DFT results

We ran a dielectric-dependent hybrid with spin–orbit coupling on Ba0.5Ca0.5SnO3/KTa0.75Sb0.25O3 on KTa0.75Sb0.25O3(001) (remark: this method failed a lab check: barrier for electrons) and found that its electron barrier from Ba0.5Ca0.5SnO3 into KTa0.75Sb0.25O3 is 0.214 eV.

When In0.1875Al0.1875Ga0.625As/AlAs0.3125P0.6875 on GaAs(001) is calculated with HSE06 with spin–orbit coupling, the electron barrier from In0.1875Al0.1875Ga0.625As into AlAs0.3125P0.6875 is -0.208 eV, the hole barrier from In0.1875Al0.1875Ga0.625As into AlAs0.3125P0.6875 is 0.752 eV, the calculated bandgap of In0.1875Al0.1875Ga0.625As is 1.336 eV and the calculated bandgap of AlAs0.3125P0.6875 is 1.880 eV.

When the junction between Al0.25Ga0.75As0.25Sb0.75 and AlSb, strained to AlSb (001) is calculated with HSE06 with spin–orbit coupling, the electron barrier from Al0.25Ga0.75As0.25Sb0.75 into AlSb is 0.624 eV, the hole barrier from Al0.25Ga0.75As0.25Sb0.75 into AlSb is 0.339 eV, the calculated bandgap of Al0.25Ga0.75As0.25Sb0.75 is 0.580 eV and the calculated bandgap of AlSb is 1.543 eV.

When In0.1875Al0.8125Sb/InSb on InAs0.25Sb0.75(001) is calculated with HSE06 with spin–orbit coupling, the electron barrier from In0.1875Al0.8125Sb into InSb is -0.705 eV, the hole barrier from In0.1875Al0.8125Sb into InSb is -0.312 eV, the calculated bandgap of In0.1875Al0.8125Sb is 1.123 eV and the calculated bandgap of InSb is 0.106 eV.

We ran HSE06 with spin–orbit coupling on the junction between ZnSe0.4375Te0.5625 and Hg0.4375Cd0.5625Se, strained to GaSb (001) and found that its electron barrier from ZnSe0.4375Te0.5625 into Hg0.4375Cd0.5625Se is -1.376 eV, its hole barrier from ZnSe0.4375Te0.5625 into Hg0.4375Cd0.5625Se is 0.323 eV, its calculated bandgap of ZnSe0.4375Te0.5625 is 1.661 eV and its calculated bandgap of Hg0.4375Cd0.5625Se is 0.608 eV.

We ran HSE06 with spin–orbit coupling on Zn0.8125Mg0.1875Se/Zn0.875Mg0.125S on Zn0.6875Cd0.3125S(001) and found that its electron barrier from Zn0.8125Mg0.1875Se into Zn0.875Mg0.125S is 0.155 eV, its hole barrier from Zn0.8125Mg0.1875Se into Zn0.875Mg0.125S is 0.658 eV, its calculated bandgap of Zn0.8125Mg0.1875Se is 2.488 eV and its calculated bandgap of Zn0.875Mg0.125S is 3.301 eV.

We ran HSE06 with spin–orbit coupling on the junction between InP and In0.5Ga0.5As0.5625P0.4375, strained to InP (001) and found that its electron barrier from InP into In0.5Ga0.5As0.5625P0.4375 is -0.068 eV, its hole barrier from InP into In0.5Ga0.5As0.5625P0.4375 is -0.334 eV, its calculated bandgap of InP is 1.384 eV and its calculated bandgap of In0.5Ga0.5As0.5625P0.4375 is 0.983 eV.

When K0.5Ag0.5TaO3/NaNbO3 on K0.5Ag0.5TaO3(001) is calculated with a dielectric-dependent hybrid with spin–orbit coupling (remark: this method failed a lab check: barrier for electrons), the electron barrier from K0.5Ag0.5TaO3 into NaNbO3 is -0.436 eV.

When the junction between Al0.3125Ga0.6875Sb and InAs0.9375P0.0625, strained to GaSb (001) is calculated with HSE06 with spin–orbit coupling, the electron barrier from Al0.3125Ga0.6875Sb into InAs0.9375P0.0625 is -1.162 eV, the hole barrier from Al0.3125Ga0.6875Sb into InAs0.9375P0.0625 is 0.482 eV, the calculated bandgap of Al0.3125Ga0.6875Sb is 0.984 eV and the calculated bandgap of InAs0.9375P0.0625 is 0.303 eV.

We ran HSE06 with spin–orbit coupling on the junction between Al0.25Ga0.75As0.3125Sb0.6875 and GaSb, strained to GaSb (001) and found that its electron barrier from Al0.25Ga0.75As0.3125Sb0.6875 into GaSb is 0.100 eV, its hole barrier from Al0.25Ga0.75As0.3125Sb0.6875 into GaSb is -0.160 eV, its calculated bandgap of Al0.25Ga0.75As0.3125Sb0.6875 is 0.649 eV and its calculated bandgap of GaSb is 0.589 eV.

When the junction between Si0.4375Ge0.5625 and Ge0.96875Sn0.03125, strained to Si0.25Ge0.75 (001) is calculated with HSE06 with spin–orbit coupling, the electron barrier from Si0.4375Ge0.5625 into Ge0.96875Sn0.03125 is 0.184 eV, the hole barrier from Si0.4375Ge0.5625 into Ge0.96875Sn0.03125 is -0.447 eV, the calculated bandgap of Si0.4375Ge0.5625 is 0.855 eV and the calculated bandgap of Ge0.96875Sn0.03125 is 0.591 eV.

We ran HSE06 with spin–orbit coupling on the junction between GaN and Al0.25Ga0.75N, strained to In0.125Al0.875N (10−10) and found that its electron barrier from GaN into Al0.25Ga0.75N is 0.254 eV, its calculated bandgap of GaN is 3.362 eV and its calculated bandgap of Al0.25Ga0.75N is 3.836 eV. Experiment gives the interface of GaN with Al0.25Ga0.75N a conduction band offset of 0.36 eV (in size).

We ran a dielectric-dependent hybrid with spin–orbit coupling on SrZrO3/Ba0.5Pb0.5SnO3 on SrZrO3(001) (remark: this method failed a lab check: barrier for electrons) and found that its electron barrier from SrZrO3 into Ba0.5Pb0.5SnO3 is -2.542 eV.

We ran HSE06 with spin–orbit coupling on the junction between In0.75Ga0.25P and In0.875Ga0.125P, strained to InP (001) and found that its electron barrier from In0.75Ga0.25P into In0.875Ga0.125P is -0.039 eV, its hole barrier from In0.75Ga0.25P into In0.875Ga0.125P is 0.047 eV, its calculated bandgap of In0.75Ga0.25P is 1.337 eV and its calculated bandgap of In0.875Ga0.125P is 1.345 eV.

We ran HSE06 with spin–orbit coupling on the junction between InP and In0.875Al0.125As, strained to InP (110) and found that its electron barrier from InP into In0.875Al0.125As is -0.224 eV, its hole barrier from InP into In0.875Al0.125As is -0.536 eV, its calculated bandgap of InP is 1.384 eV and its calculated bandgap of In0.875Al0.125As is 0.625 eV.

We ran a dielectric-dependent hybrid with spin–orbit coupling on the junction between BaTiO3 and Ba0.5Sr0.5TiO3, strained to SrTiO3 (001) (remark: this method failed a lab check: barrier for electrons) and found that its electron barrier from BaTiO3 into Ba0.5Sr0.5TiO3 is 0.080 eV.

We ran HSE06 with spin–orbit coupling on the junction between In0.25Al0.75As0.625P0.375 and GaAs, strained to GaAs (001) and found that its electron barrier from In0.25Al0.75As0.625P0.375 into GaAs is -0.147 eV, its hole barrier from In0.25Al0.75As0.625P0.375 into GaAs is -0.522 eV, its calculated bandgap of In0.25Al0.75As0.625P0.375 is 1.973 eV and its calculated bandgap of GaAs is 1.304 eV.

When the junction between Al0.5625Ga0.4375As and AlAs, strained to AlAs0.8125P0.1875 (001) is calculated with HSE06 with spin–orbit coupling, the electron barrier from Al0.5625Ga0.4375As into AlAs is -0.244 eV, the hole barrier from Al0.5625Ga0.4375As into AlAs is 0.263 eV, the calculated bandgap of Al0.5625Ga0.4375As is 1.918 eV and the calculated bandgap of AlAs is 1.936 eV.

We ran HSE06 with spin–orbit coupling on the junction between GaAs and Zn0.375Mg0.625S, strained to GaAs (110) (remark: this method failed a lab check: barrier for electrons) and found that its electron barrier from GaAs into Zn0.375Mg0.625S is 0.307 eV.

We ran HSE06 with spin–orbit coupling on the junction between Ge and Si0.65625Ge0.34375, strained to Si0.5Ge0.5 (001) and found that its electron barrier from Ge into Si0.65625Ge0.34375 is -0.379 eV, its hole barrier from Ge into Si0.65625Ge0.34375 is 0.613 eV, its calculated bandgap of Ge is 0.681 eV and its calculated bandgap of Si0.65625Ge0.34375 is 0.916 eV.

When the junction between ZnTe and AlSb, strained to GaSb (110) is calculated with HSE06 with spin–orbit coupling (remark: this method failed a lab check: barrier for electrons), the electron barrier from ZnTe into AlSb is -0.063 eV.

When BiGaO3/Ca0.5Pb0.5Hf0.75Ti0.25O3 on KTaO3(001) is calculated with a dielectric-dependent hybrid with spin–orbit coupling (remark: this method failed a lab check: barrier for electrons), the electron barrier from BiGaO3 into Ca0.5Pb0.5Hf0.75Ti0.25O3 is 0.597 eV.

We ran HSE06 with spin–orbit coupling on In0.1875Al0.4375Ga0.375N/GaN on GaN(10−10) and found that its electron barrier from In0.1875Al0.4375Ga0.375N into GaN is 0.043 eV, its calculated bandgap of In0.1875Al0.4375Ga0.375N is 3.281 eV and its calculated bandgap of GaN is 3.222 eV.

When β-Al1.25Ga0.75O3/β-Al0.75Ga1.25O3 on β-Al1.25In0.25Ga0.5O3(−201) is calculated with a dielectric-dependent hybrid with spin–orbit coupling, the electron barrier from β-Al1.25Ga0.75O3 into β-Al0.75Ga1.25O3 is -0.471 eV, the calculated bandgap of β-Al1.25Ga0.75O3 is 6.499 eV and the calculated bandgap of β-Al0.75Ga1.25O3 is 5.869 eV.

We ran HSE06 with spin–orbit coupling on the junction between Al0.1875Ga0.8125As and Al0.375Ga0.625As0.125P0.875, strained to GaAs (001) and found that its electron barrier from Al0.1875Ga0.8125As into Al0.375Ga0.625As0.125P0.875 is -0.130 eV, its hole barrier from Al0.1875Ga0.8125As into Al0.375Ga0.625As0.125P0.875 is 0.353 eV, its calculated bandgap of Al0.1875Ga0.8125As is 1.534 eV and its calculated bandgap of Al0.375Ga0.625As0.125P0.875 is 1.758 eV.

When the junction between CdSe and CdS0.125Se0.875, strained to InP (110) is calculated with HSE06 with spin–orbit coupling, the electron barrier from CdSe into CdS0.125Se0.875 is 0.002 eV, the hole barrier from CdSe into CdS0.125Se0.875 is 0.080 eV, the calculated bandgap of CdSe is 1.296 eV and the calculated bandgap of CdS0.125Se0.875 is 1.378 eV.

We ran HSE06 with spin–orbit coupling on the junction between Al0.3125Ga0.6875P0.75Sb0.25 and GaAs, strained to GaAs (001) and found that its electron barrier from Al0.3125Ga0.6875P0.75Sb0.25 into GaAs is -0.159 eV, its hole barrier from Al0.3125Ga0.6875P0.75Sb0.25 into GaAs is -0.080 eV, its calculated bandgap of Al0.3125Ga0.6875P0.75Sb0.25 is 1.543 eV and its calculated bandgap of GaAs is 1.304 eV.

We ran HSE06 with spin–orbit coupling on the junction between Ge and Al0.1875Ga0.8125As0.875P0.125, strained to Ge (110) (remark: this method failed a lab check: barrier for electrons) and found that its electron barrier from Ge into Al0.1875Ga0.8125As0.875P0.125 is 0.160 eV.

We ran HSE06 with spin–orbit coupling on the junction between AlP and Al0.375Ga0.625As0.9375Sb0.0625, strained to GaAs (001) and found that its electron barrier from AlP into Al0.375Ga0.625As0.9375Sb0.0625 is 0.612 eV, its hole barrier from AlP into Al0.375Ga0.625As0.9375Sb0.0625 is -0.847 eV, its calculated bandgap of AlP is 1.886 eV and its calculated bandgap of Al0.375Ga0.625As0.9375Sb0.0625 is 1.652 eV.

When the junction between GaN and In0.0625Al0.0625Ga0.875N, strained to GaN (10−10) is calculated with HSE06 with spin–orbit coupling, the electron barrier from GaN into In0.0625Al0.0625Ga0.875N is -0.087 eV, the calculated bandgap of GaN is 3.222 eV and the calculated bandgap of In0.0625Al0.0625Ga0.875N is 3.100 eV.

We ran HSE06 with spin–orbit coupling on the junction between Ge and GaAs0.9375P0.0625, strained to GaAs (110) (remark: this method failed a lab check: barrier for electrons) and found that its electron barrier from Ge into GaAs0.9375P0.0625 is 0.035 eV.

When the junction between PbSnO3 and LaSc0.5Y0.5O3, strained to LaSc0.5Y0.5O3 (001) is calculated with a dielectric-dependent hybrid with spin–orbit coupling (remark: this method failed a lab check: barrier for electrons), the electron barrier from PbSnO3 into LaSc0.5Y0.5O3 is 2.969 eV.